{"formula": "Ta5W5Mo2", "sg": "C2/m", "case": "neutral vacant Ta site (next to 2 Mo, 2 Ta and 4 W), 36-site supercell", "xc": "r2SCAN meta-GGA", "average nearest-neighbor outward relaxation at the defect site [Å]": -0.074, "maximum atomic displacement in the host lattice [Å]": 0.108}
{"formula": "orthorhombic inverse perovskite Sr3SiO(001) surface", "case": "film 14.1 angstroms in thickness", "xc": "HSE06 hybrid DFT", "nearest-neighbor distance averaged over all atoms [Å]": 2.640, "slab thickness between the outermost nuclei [Å]": 13.23, "minimum interatomic distance [Å]": 2.437}
{"formula": "iron monoboride (FeB)", "sg": "Cmcm", "case": "Sb incorporated on the Fe sublattice, sublattice concentration 1/12", "xc": "AM05", "N(E) within ~0.4 eV of EF [states/eV per atom]": 0.785, "spin polarisation near the Fermi level [%]": -45.17, "net μ_spin per cell [Bohr magnetons]": 13.74, "largest local magnetic moment (spin contribution) [Bohr magnetons]": 1.573}
{"formula": "TaNb2N3", "sg": "P-3m1", "case": "neutral vacant N site (site 1 of 4), relative to the pure elements, supercell of 48 atoms", "xc": "PET-OMAD-S (machine-learned potential)", "energy of formation [eV]": 2.3}
{"formula": "Ce2Si7", "sg": "Cmmm", "case": "(110) surface, 5.7 Å film", "xc": "HSE06 hybrid DFT", "remark": "doubtful: it includes the strain energy of another functional's geometry", "E_surf [J/m²]": 1.1}
{"formula": "Zr7C3N4", "sg": "Cm", "case": "neutral vacant C site (site 2 of 3), 42-site supercell", "xc": "r2SCAN meta-GGA", "average nearest-neighbor outward relaxation at the defect site [Å]": 0.108, "maximum atomic displacement in the host lattice [Å]": 0.116}
{"formula": "ScPd(110) surface", "sg": "Cmcm", "case": "film 9.4 angstroms in thickness", "xc": "DFT-LDA", "electron work function [eV]": 3.0}
{"formula": "K2PdS2(100) surface", "sg": "Immm", "case": "film 7.2 angstroms in thickness", "xc": "SCAN+rVV10", "EA [eV]": 2.4}
{"formula": "HfWTi2C4", "sg": "R-3m", "xc": "r2SCAN meta-GGA", "N(E) within ~0.4 eV of EF [states/eV per atom]": 0.256}
{"formula": "Sc2RuNi", "sg": "P4/mmm", "case": "(110) surface, 11.2 Å film", "xc": "BEEF-vdW", "N(E) within ~0.2 eV of EF [states/eV per atom]": 0.694}
{"formula": "Rb3CrH6(110) surface", "sg": "Fm-3m", "case": "film 6.2 angstroms in thickness", "xc": "r2SCAN+rVV10", "remark": "doubtful: it includes the strain energy of another functional's geometry", "E_surf [J/m²]": 0.4}
{"formula": "ordered AlP0.5As0.5", "sg": "Pca21", "case": "neutral vacant P site, 32-site supercell", "xc": "r2SCAN meta-GGA", "average nearest-neighbor outward relaxation at the defect site [Å]": 0.115, "maximum atomic displacement in the host lattice [Å]": 1.113}
{"formula": "YNiGe2", "sg": "Cmcm", "case": "(100) surface, 10.1 Å film", "xc": "HSE06 hybrid DFT", "electron work function [eV]": 4.1}
{"formula": "Hf2PtSe3Te3", "case": "neutral vacant Te site (site 1 of 3) in a sheet, relative to the pure elements, supercell of 27 atoms", "xc": "PET-MAD-S 1.6 (machine-learned potential)", "energy of formation [eV]": 1.3}
{"formula": "cubic zirconium monocarbide", "case": "Na incorporated on the Zr sublattice, sublattice concentration 1/16", "xc": "r2SCAN meta-GGA", "lattice parameter a [Å]": 4.721, "doped-site bond distance d_avg, averaged over the 6 nearest neighbours [Å]": 2.474, "relative change in volume per atom [%]": 0.614}
{"formula": "ordered Ba0.75Ca0.25Te", "sg": "Cmmm", "case": "neutral O at an interstitial site, 32-site supercell", "xc": "HSE06 hybrid DFT", "calculated maximum gap around the Fermi energy [eV]": 2.289, "calculated HOMO-LUMO gap [eV]": 2.289}
{"formula": "Sr2FeTaO6", "sg": "Fm-3m", "case": "neutral H at an interstitial site, 30-site supercell", "xc": "r2SCAN+rVV10", "remark": "not the ground state", "net μ_spin per cell [Bohr magnetons]": 14, "largest local magnetic moment (spin contribution) [Bohr magnetons]": 4.054}
{"formula": "MgLa2Y", "sg": "I-4m2", "case": "(100) surface, 9.9 Å film", "xc": "vdW-DF-cx", "remark": "doubtful: it includes the strain energy of another functional's geometry", "E_surf [J/m²]": 1.1}
{"formula": "vacancy-ordered double perovskite potassium hexabromoosmate(IV)", "case": "S incorporated on the Br sublattice, 16.7% S substitution", "xc": "r2SCAN meta-GGA", "N(E) within ~0.4 eV of EF [states/eV per atom]": 0.446}
{"formula": "ordered Sn0.1875Ge0.6875Si0.125", "sg": "P3m1", "case": "neutral vacant Ge site (site 6 of 11), 48-site supercell", "xc": "HSE06 hybrid DFT", "remark": "doubtful", "net μ_spin per cell [Bohr magnetons]": 0.005}
{"formula": "Ca4La2As3O2", "sg": "I4/mmm", "case": "(101) surface, 13.3 Å film", "xc": "HSE06 hybrid DFT", "calculated band gap [eV]": 0.0}
{"formula": "TaMoS4", "sg": "R3m", "case": "neutral H at an interstitial site, relative to the pure elements, supercell of 24 atoms", "xc": "PET-OMAD-S (machine-learned potential)", "remark": "doubtful: it includes the strain energy of another functional's geometry", "energy of formation [eV]": -0.3}
{"formula": "CaPtGe", "sg": "P31m", "case": "Si incorporated on the Ge sublattice, sublattice concentration 1/9", "xc": "r2SCAN meta-GGA", "lattice parameter a [Å]": 7.050, "unit-cell parameter c [Å]": 4.048, "doped-site bond distance d_avg, averaged over the 4 nearest neighbours [Å]": 2.573, "relative change in volume per atom [%]": -0.505}
{"formula": "epsilon1-copper germanide(100) surface", "sg": "Pmmn", "case": "film 10.4 angstroms in thickness", "xc": "r2SCAN meta-GGA", "nearest-neighbor distance averaged over all atoms [Å]": 2.571, "slab thickness between the outermost nuclei [Å]": 8.630, "minimum interatomic distance [Å]": 2.557}
{"formula": "Co3Cu4", "sg": "R-3m", "case": "Ni incorporated on the Co sublattice (site 2 of 2), 16.7% Ni substitution", "xc": "DFT (PBEsol)", "N(E) within ~0.4 eV of EF [states/eV per atom]": 0.901, "spin polarisation near the Fermi level [%]": -52.34, "net μ_spin per cell [Bohr magnetons]": 7.726, "largest local magnetic moment (spin contribution) [Bohr magnetons]": 1.632}
{"formula": "Sr2VInAl2S8", "sg": "P-42m", "xc": "SCAN", "largest local magnetic moment (spin contribution) [Bohr magnetons]": 1.880}
{"formula": "ScIrBi(110) surface", "sg": "F-43m", "case": "film 11.3 angstroms in thickness", "xc": "DFT (PBEsol)", "N(E) within ~0.2 eV of EF [states/eV per atom]": 0.771}
{"formula": "WRhPt(110) surface", "sg": "Imm2", "case": "film 8.9 angstroms in thickness", "xc": "PET-OMat-S (machine-learned potential)", "E_surf [J/m²]": 2.2}
{"formula": "La2Ir5B4", "sg": "Fmmm", "case": "neutral vacant B site, 33-site supercell", "xc": "HSE06 hybrid DFT", "N(E) within ~0.4 eV of EF [states/eV per atom]": 0.146}
{"formula": "TaWCr2", "sg": "P4/mmm", "xc": "DFT (PBEsol)", "N(E) within ~0.4 eV of EF [states/eV per atom]": 0.614, "G_Hill [GPa]": 112.6, "E_Hill [GPa]": 296.8, "C11 [GPa]": 411.7, "C12 [GPa]": 236.0, "C13 [GPa]": 165.5}
{"formula": "PTO (PbTiO3)", "sg": "C2/m", "case": "(010) face, film 7.6 angstroms in thickness", "xc": "HSE06 hybrid DFT", "calculated band gap [eV]": 3.7}
{"formula": "W2IrPt", "sg": "P4/mmm", "xc": "r2SCAN+rVV10+SOC", "N(E) within ~0.2 eV of EF [states/eV per atom]": 0.525, "average vF [10⁵ m/s]": 5.008}